{"compound": "BaB₂PbO₆", "space_group": "#148", "method": "HSE06+BSE", "Eb^exc of the direct-exciton ground state [eV]": 1.038, "optical gap (lowest bright exciton) [eV]": 3.409, "refractive index n at 589 nm with electron-hole interaction": 1.991}
{"compound": "Ta₂Au₂In", "space_group": "#139", "method": "r2SCAN+SOC", "density of states within about 0.2 eV of the Fermi energy [states/eV per atom]": 0.850}
{"compound": "Al₆P₂As₃Sb", "space_group": "#115", "method": "r²SCAN", "ΔHf [eV atom⁻¹]": -0.58}
{"compound": "ordered Mg₀.₂₅Cd₀.₇₅Te", "space_group": "#156", "method": "HSE06", "lattice parameter a [Å]": 4.623, "cell parameter along the c axis [Å]": 15.12, "calculated density [g/cm^3]": 5.176, "mean distance to the closest neighbouring atom [Å]": 2.827, "smallest first-neighbour distance of cadmium [Å]": 2.836, "longest Cd–X distance (X = first-shell neighbor) [Å]": 2.847}
{"compound": "GaAlPSb", "space_group": "#17", "method": "TASK", "hole conductivity effective mass (directional harmonic mean) [m₀]": 0.230}
{"compound": "Mg₂NbPd₃", "space_group": "#123", "system": "+2% biaxial strain in the (100) plane", "method": "PBEsol", "remark": "doubtful", "strain energy per atom [meV per atom]": 9.318}
{"compound": "SrAg₂SiSTe₃", "space_group": "#8", "method": "MACE-MPA-0 (machine-learned potential)", "min. optical phonon freq. at Γ (imag. as negative) [cm^-1]": 27.83}
{"compound": "SrRuCoAs₂", "space_group": "#119", "method": "HSE06", "density of states within about 0.2 eV of the Fermi energy [states/eV per atom]": 0.278, "G_VRH [GPa]": 48.40, "VRH Young's modulus [GPa]": 122.6, "elastic stiffness constant C11 [GPa]": 198.7, "elastic stiffness constant C12 [GPa]": 59.43, "elastic stiffness constant C13 [GPa]": 56.60}
{"compound": "Ca2NbO3", "space_group": "C2/m", "method": "TASK", "remark": "doubtful: a missing or small moment may come from starting with too little spin, or none", "density of states within about 0.4 eV of the Fermi energy [states/eV per atom]": 0.235}
{"compound": "SrZn4Si3", "space_group": "P4/mmm", "method": "PBEsol", "elastic stiffness constant C33 [GPa]": 124.6, "elastic stiffness constant C44 [GPa]": 50.60, "Poisson's ratio (Hill)": 0.294, "longitudinal wave speed cL in a polycrystal [km/s]": 4.987, "speed of sound (shear waves, polycrystal) [km/s]": 2.694, "elastic Debye temperature θD [K]": 343.6}
{"compound": "CaNiRuGe₂", "space_group": "#119", "method": "r²SCAN", "average volume per atom [Å³ per atom]": 17.1}
{"compound": "La₂GaSi₂", "space_group": "#71", "method": "HSE06", "calculated band gap Eg [eV]": 0.00}
{"compound": "antiperovskite Ca₃SnO", "method": "LDA", "remark": "without LO-TO splitting", "ω_max(Γ) [cm^-1]": 319}
{"compound": "Sc₂ZnGeO₆", "space_group": "#146", "method": "r2SCAN+D3(BJ)-ATM", "electron effective mass m* [m₀]": 0.51}
{"compound": "Sr2IrZn", "space_group": "R3m", "method": "optB86b-vdW", "average volume per atom [Å³ per atom]": 31.6}
{"compound": "MgInAlO₄", "space_group": "#160", "system": "+1% uniaxial strain along [0001]", "method": "r²SCAN", "strain energy per atom [meV per atom]": 0.660, "stress along the uniaxial loading direction (positive for tension) [GPa]": 2.111}
{"compound": "Mg₂HgZnTe₄", "space_group": "#25", "method": "PBEsol", "average volume per atom [Å³ per atom]": 32.2}
{"compound": "In₃Ga₂P₂As₃", "space_group": "#160", "method": "r²SCAN", "average volume per atom [Å³ per atom]": 25.1}
{"compound": "PtNi₅", "space_group": "#65", "method": "PET-OMat-S (machine-learned potential)", "ΔHf [eV atom⁻¹]": -0.04}
{"compound": "RhNi₂Al₃", "space_group": "#164", "method": "HSE03", "min. optical phonon freq. at Γ (imag. as negative) [cm^-1]": 133.4}
{"compound": "L12 TiIr₃", "space_group": "#221", "system": "+2% biaxial strain in the (001) plane", "method": "LDA", "calculated band gap Eg [eV]": 0.00}
{"compound": "BaAg2SnS2Se2", "space_group": "C2", "system": "+2% biaxial strain in the (001) plane", "method": "r²SCAN", "remark": "without LO-TO splitting", "ω_max(Γ) [cm^-1]": 338}
{"compound": "chalcopyrite CuInSe2", "space_group": "I-42d", "method": "r²SCAN", "lattice parameter a [Å]": 5.803, "cell parameter along the c axis [Å]": 11.67, "calculated density [g/cm^3]": 5.683, "mean distance to the closest neighbouring atom [Å]": 2.472, "average distance from Cu to its 4 nearest neighbors [Å]": 2.422, "observed": "a = 5.782 Å (chalcopyrite), density 5.65 g/cm³ (298 K)"}
{"compound": "W₂Co₆AlCu₃", "space_group": "#107", "method": "PBEsol+DMFT", "maximum dynamically screened moment of a d shell in the paramagnetic state [μ_B]": 0.873, "maximum instantaneous local moment of a d shell [μ_B]": 1.576, "ratio of the quasiparticle effective mass to the band mass": 2.069}